bixbyite In2O3, B on the O site, q = +5, B relaxed off-site to a vacancy–interstitial-like geometry, no electron–phonon scattering, defect density 1e20 cm⁻³ | HSE06 (partly with r2SCAN force constants) + T-matrix and Boltzmann transport (remark: the same calculation in r2SCAN missed its lab check on dopants that give free carriers; the defect's scattering is probably a little low) | lattice thermal conductivity κ_L at 200 K 12.0 W m-1 K-1 | lattice thermal conductivity κ_L at 400 K 6.71 W m-1 K-1 | lattice thermal conductivity κ_L at 600 K 4.96 W m-1 K-1
the gas-phase protolysis AlH(CH3)2 + CH3C(O)OH → Al(CH3C(O)O)(CH3)2 + H2 | ωB97M-V//ωB97X-D3(BJ) | Eckart tunneling correction factor for the highest transition state at 100 °C 1 | Eckart tunneling correction factor for the highest transition state at 200 °C 1 | Eckart tunneling correction factor for the highest transition state at 300 °C 1 | Eckart tunneling correction factor for the highest transition state at 400 °C 1
gaseous BMe(NMe2)2, name: bis(dimethylamino)(methyl)borane | CCSD(T)//ωB97X-D3(BJ) (remark: not checked against measurements) | adiabatic IE 7.59 eV
hydroxylated (-111) face of monoclinic-phase HfO2 with singly coordinated OH at 2.3 nm⁻² and bridging OH at 2.3 nm⁻², gain peak (mostly the O-H stretch of hydrogen-bonded OH bonded to two Hf; the lower in wavenumber of 2 such) in the infrared difference spectrum (after less before, reacting groups only, field normal to the surface, 20 cm-1 line width) of the step O-H* + MoOCl4 → O-MoOCl3* + HCl, supercell cross-section 1.3 nm² | r2SCAN+rVV10 (remark: not checked against measurements; other bonds also changed, which the equation doesn't show; the product may have lower forms) | IR intensity gain per cell, expressed as a single line of equal peak height 120 km/mol